{"compound": "In2TeSe", "space_group": "P4/mmm", "method": "LDA", "remark": "doubtful: it includes the strain energy of another functional's geometry", "mixing enthalpy with respect to Fm-3m InTe and Fm-3m InSe [meV atom⁻¹]": 27.84}